First-principles data

When Pb4Zr2TiSnO12 (I4mm) is calculated with PBEsol (remark: doubtful: the cell and its end members may not have kept one structure), the energy of mixing from Pb2ZrTiO6 and Pb2ZrSnO6 in the P4mm structure is 0.209 meV/atom.